Crystal & Symmetry & Case & observed & Theory & Remark & Result \\
\hline
Cr$_2$BaAs$_2$ & I4/mmm, No. 139 & (101)-oriented surface, t$_{film}$ = 7.8 Å & - & DFT-PBE & not the ground state & specific surface energy 0.85 J/m2 \\
AlB2-type TaB2 & P6/mmm & Zr substituting for Ta, under +0.75% of biaxial strain in the (0001) plane, 1 in 8 & - & DFT-PBEsol & - & mean density of states in a window of roughly ±0.4 eV centred on E$_F$ 0.311 states/eV per atom \\
orthorhombic nickel monogermanide & Pnma, No. 62 & - & - & DFT-PBEsol & - & ΔE$_f$ -0.37 eV per atom \\
Sn$_2$Se$_3$S & - & ultrathin sheet & - & PET-MAD-S 1.6+D3(BJ) (machine-learned potential) & - & in-plane ⟨Y$_{2D}$⟩ 60.95 N/m \\
AlGa$_4$As$_5$ & Imm2, No. 44 & (100)-oriented surface, t$_{film}$ = 6.0 Å & - & HSE06@PBE & - & E$_{vac}$ − E$_{CBM}$ 4.66 eV \\
dicobalt boride & I4/mcm, No. 140 & - & - & PET-OMat-S (machine-learned potential) & - & ΔE$_f$ -0.26 eV per atom \\
Zn$_5$SeTe$_4$ & R3m, No. 160 & - & - & DFT-r2SCAN & - & directionally averaged hole effective mass (harmonic mean) 0.245 m0 \\
WMo3S6Se2 & P-6m2 & neutral Mo vacancy (site 2 of 2), 36-atom cell & - & DFT-PBE & doubtful: the moment doesn't fit the electron count, so bands are partly filled on this k-mesh & total spin moment per cell 0.915 Bohr magnetons; maximum local spin moment 0.171 Bohr magnetons \\
Hg$_3$CdI$_3$Br$_5$ & Pmm2, No. 25 & - & - & PBE+D3(BJ) & - & mean bond length at the Br site for 2-fold coordination 2.682 Å \\
cubic lutetium sesquioxide & - & neutral point defect $\mathrm{Va_{O}}$, supercell size: 40 atoms, chemical potential limit: O-rich & - & DFT-PBEsol & doubtful & formation enthalpy 6.56 eV \\
GaIn$_2$ScO$_6$ & R3, No. 146 & - & - & DFT-PBE & - & incompressibility 164 GPa \\
zinc blende ZnSe & F-43m, No. 216 & (110)-oriented surface, t$_{film}$ = 6.0 Å & surface energy 0.6 J/m² ((110) face, fracture energy, fracture experiments) & DFT-r2SCAN & - & specific surface energy 0.46 J/m2 \\